Computed values

Q: What does ωB97M-V//r2SCAN+rVV10 give for the etch step (*Si)3SiH + HBr(g) → (*Si)2SiHBr + *SiH (HBr breaking the Si-Si back bond) on Si(111) with one H bonded to every outermost Si atom (1.15 nm² cell) (remark: r2SCAN+rVV10 missed its lab check on barriers)?
A: The intrinsic barrier from the adsorbed state is 1.74 eV, the transition state energy with respect to the separated reactants is 1.61 eV, the activation barrier in the reverse direction is 1.73 eV and the effective barrier, defined as the largest rise from any state to a later state is 1.74 eV.

Q: What does r2SCAN molecular dynamics give for the recoil ejection of Cl from the surface of Cl/Si0.5Ge0.5(100)-(2×1) at a coverage of 1 Cl per dimer atom (kick 50° from the outward normal at a random open azimuth to the Cl atom, which has 1 Cl-Ge bond to the surface and is outermost, 1.22 nm² cell at 0 K, one trajectory after a recoil of 5.251 eV)?
A: The displacement of Cl along the outward surface normal after 16.89 fs is 0.54 Å, the displacement of Cl along the outward surface normal after 39.75 fs is 1.03 Å, the displacement of Cl along the outward surface normal after 69.73 fs is 1.51 Å and the displacement of Cl along the outward surface normal after 102.16 fs is 2.01 Å.

Q: What does CCSD(T)//ωB97X-D3(BJ) give for the gas-phase dissociation BH3(SMe2) → BH3 + Me2S (remark: not checked against measurements)?
A: The bond dissociation energy at 0 K is 1.04 eV.

Q: What does PBE0-D3(BJ) give for the gas-phase reaction SeMe(NMe2) → SeMe + NMe2?
A: The Se-N bond length to the leaving ligand in the reactant is 1.839 Å, the overall Wiberg-Mayer bond order between the leaving ligand and the rest of the complex is 0.95, the relaxed force constant of the dissociating bond is 282 N/m, the Q_Bader(L), L = leaving ligand, reactant geometry is -0.34 e and the electronic bond dissociation energy without fragment relaxation is 221 kJ mol⁻¹.

Q: What does DD-RSH-CAM give for Pd_La in A-type lanthanum(III) oxide (remark: a further charge may be stable)?
A: The highest stable defect charge state is 3 e and the lowest charge state that is stable is -3 e.

Q: What does CCSD(T)//ωB97X-D3(BJ) give for the gas-phase electron–IrOI2 collision process yielding the IrOI⁺ fragment ion, a neutral I atom and 2 free electrons (remark: not checked against measurements; some of this molecule's thresholds have a large triples correction; includes a large, rough spin-orbit shift; a ground state's spin is unsure)?
A: The thermodynamic energy threshold E_thr at 0 K is 11.50 eV.

Q: What does DFT-r2SCAN give for a Ga atom (neighbours O at 1.82, 1.85, 1.90, 1.92 and 2.25 Å; nearest metal Ga at 2.82 Å; 4.59 Å from the defect) at an O vacancy (charge +1; the missing O was bonded to 3 Ga; nearest metals Ga at 1.9 Å, Ga at 2.2 Å, Ga at 2.6 Å, Ga at 2.7 Å and Ga at 2.9 Å) in amorphous Ga2O3 (remark: a learned potential made the glass; this form is never the stable one in HSE06)?
A: The l = 0 component of the spin population in the atom's PAW augmentation sphere is 0.007 electrons, the p-orbital spin population in the atom's PAW sphere is 0.006 electrons and the d-orbital spin population in the atom's PAW sphere is 0.001 electrons.

Q: What does r2SCAN+rVV10 give for an O atom (bonded to H and C) of intact adsorbed HCOOH on clean Si-Co-Si trilayer-terminated CoSi2(111) (coverage 0.91 per nm²) (remark: at best metastable, as a reacted form is lower)?
A: The bond length d(O-H) is 1.04 Å, the bond length d(O-C) is 1.28 Å and the perpendicular height above the outermost heavy atom of the adsorbate-free substrate is 2.6 Å.

Q: What does DFT-r2SCAN give for an O atom (bonded to 1 In, 1 Ga and 1 Zn; 2.85 Å from the defect) at an O vacancy holding two H (charge +2; as one H on metal and a hydroxyl; the missing O was bonded to 2 Ga and 1 Zn; nearest metals Ga at 1.7 Å, Ga at 1.9 Å, In at 4.0 Å, Ga at 4.0 Å and Zn at 4.2 Å) in amorphous InGaZnO4 of low density (5.24 g/cm³) (remark: not checked against measurements; a learned potential made the glass; without the cell's charged background, about 0.2 eV higher per unit of positive charge; with the core hole its sign may differ)?
A: The initial-state O 1s core-level binding energy shift relative to the O average in the defect-free film is 0.12 eV and the initial-state ΔBE(O 1s) vs. the same atom without the defect is 0.31 eV.

Task: estimate the rev-vdW-DF2 result for the reaction Ni(Me-amd)2* → Ni(Me-amd)* + Me-amd* on Ni-terminated δ-Ni2Si(100) (axes b < a < c) precovered with 6.4 CH3 per nm² (1.57 nm² cell, Me-amd: N,N'-dimethylacetamidinate) (remark: this method missed its lab check on clean surfaces' barriers; the barrier may be too high, as the path starts above the reactants' lowest state; the saddle has no imaginary mode on a rigid slab; the surface itself rearranges; the layer rearranges into a higher form than its reference, and a lower one may exist; DFT didn't follow the whole path; the saddle is mainly another motion than the bond's breaking).
Answer: E_TS − E(gas-phase reactant) -0.97 eV

Q: What does ωB97M-V//r2SCAN+rVV10 give for SiH3Cl on amorphous HfO2 with 6.7 OH/nm² (coverage 0.84 per nm², intact) (remark: not checked against measurements; one small patch, and a learned potential made the glass; at best metastable, as a reacted form is lower in r2SCAN+rVV10)?
A: The E_ads (negative for stable adsorption) is -0.63 eV.

Q: What does DFT-HSE06 give for ordinary oxygen site in the vicinity of the interface of amorphous Al2O3 on amorphous InGa3Zn2O8 (1.1 Å into the amorphous InGa3Zn2O8 from interface 1, total charge +1, reaction: O-H → H on another O, sought towards the channel's middle) (remark: one path at one site in one model; not checked against measurements)?
A: The forward reaction barrier is 0.05 eV, the energy of the transition state relative to the final state is 0.05 eV and the ΔE = E_final − E_initial is 0.00 eV.